Calculated properties

In-doped a-Ti$_{0.33}$Si$_{0.67}$/Si contact (sample 3, dopant on Si site 1 in plane 3, with 4 Si neighbors) / a tunnelling model on r2SCAN (VASP, relaxed) / log₁₀(ρ$_{c}$ in Ω·cm²): -9.34
Ga for Si in plane 3 (site 1, with 4 Si as neighbours) at a contact of amorphous Ti0.50Si0.50 on Si, sample 1 / a tunnelling model on r2SCAN (VASP, relaxed, k points: 4) / log₁₀(ρ$_{c}$ in Ω·cm²): -8.88
P for Si in plane 5 (site 1, with 4 Si as neighbours) at a contact of amorphous Ti0.50Si0.50 on Si, sample 10 / a tunnelling model on r2SCAN (VASP, relaxed) / log₁₀(ρ$_{c}$ in Ω·cm²): -9.59
sulfur dopant replacing silicon at site 6 of atomic plane 4 (coordinated by 4 Si) at the interface between silicon and amorphous Ti$_{0.50}$Si$_{0.50}$, wide sample 8 / a tunnelling model on HSE06 (VASP, unrelaxed) / log₁₀(ρ$_{c}$ in Ω·cm²): -9.34
P for Si in plane 3 (site 1, with 1 Ge and 3 Si as neighbours) at a contact of amorphous Ti0.50(Si,Ge)0.50 on Si0.5Ge0.5, wide sample 10 / a tunnelling model on r2SCAN (VASP, relaxed) / log₁₀(ρ$_{c}$ in Ω·cm²): -9.17
indium in place of silicon on the film side of the interface between amorphous Ti$_{0.50}$(Si,Ge)0.50 and the underlying Si$_{0.5}$Ge$_{0.5}$ (site 8, surrounded by 6 Ti and 2 Si, sample 4) / a tunnelling model on r2SCAN (VASP, relaxed) / log₁₀(ρ$_{c}$ in Ω·cm²): -9.03
C_Ge at the a-Ti$_{0.50}$(Si,Ge)0.50/Si$_{0.5}$Ge$_{0.5}$ contact (plane 2, site 5, 3 Ge + 1 Si neighbours, wide sample 9) / a tunnelling model on HSE06 (our DFT code, unrelaxed) / log₁₀(ρ$_{c}$ in Ω·cm²): -8.51
Si/amorphous Ti$_{0.50}$Si$_{0.50}$ interface (sample 11) with As in place of Si at site 1 of layer 2 (neighboring atoms: 1 Ti and 4 Si) / a tunnelling model on r2SCAN (VASP, unrelaxed) / log₁₀(ρ$_{c}$ in Ω·cm²): -9.31
Sb for Si in plane 5 (site 1, with 1 Ge and 3 Si as neighbours) at a contact of amorphous Ti0.50(Si,Ge)0.50 on Si0.5Ge0.5, wide sample 2 / a tunnelling model on r2SCAN (VASP, relaxed) / log₁₀(ρ$_{c}$ in Ω·cm²): -9.27
B for Si in plane 5 (site 1, with 4 Si as neighbours) at a contact of amorphous Ti0.50Si0.50 on Si, sample 3 / a tunnelling model on r2SCAN (VASP, relaxed) / log₁₀(ρ$_{c}$ in Ω·cm²): -9.31
As_Si at the a-Ti$_{0.33}$(Si,Ge)0.67/Si$_{0.5}$Ge$_{0.5}$ contact (sample 4, plane 4, site 1, neighbours: 1 Ge, 3 Si) / a tunnelling model on r2SCAN (VASP, relaxed) / log₁₀(ρ$_{c}$ in Ω·cm²): -9.49
substitutional P on Si site 4 (1 Ni, 2 Ge and 2 Si neighbors) in plane 2 of the amorphous Ni$_{0.50}$(Si,Ge)0.50/Si$_{0.5}$Ge$_{0.5}$ interface (sample 4) / a tunnelling model on HSE06 with spin–orbit coupling / log₁₀(ρ$_{c}$ in Ω·cm²): -8.78
S-doped a-Ti$_{0.50}$(Si,Ge)0.50/Si$_{0.5}$Ge$_{0.5}$ contact (wide sample 3, dopant on Si site 3 in plane 4, coordination: 2 Ge + 2 Si) / a tunnelling model on HSE06 with spin–orbit coupling / log₁₀(ρ$_{c}$ in Ω·cm²): -9.21
Se for Si in the film (site 1, with 4 Ti and 3 Si as neighbours) at a contact of amorphous Ti0.50Si0.50 on Si, wide sample 1 / a tunnelling model on r2SCAN (VASP, unrelaxed) / log₁₀(ρ$_{c}$ in Ω·cm²): -9.35
Ga_Ge at the a-Ti$_{0.33}$(Si,Ge)0.67/Si$_{0.5}$Ge$_{0.5}$ interface (layer 1, site 3, neighbors: 2 Ti + 1 Ge + 2 Si, sample 3) / a tunnelling model on r2SCAN (VASP, relaxed) / log₁₀(ρ$_{c}$ in Ω·cm²): -9.16